Calculated properties

compound, symmetry, system, theory, result
Nb10Si7, P-31m, "(0001)-oriented surface, outermost layer 3 Si, subsurface 3 Nb", r2SCAN meta-GGA, E_vac − EF 4.45 eV
SrCaGa2N2, P4mm, "(100)-oriented surface, outermost layer a half-occupied layer of CaGaN, subsurface SrGaN", r2SCAN meta-GGA, specific surface energy 0.87 J/m2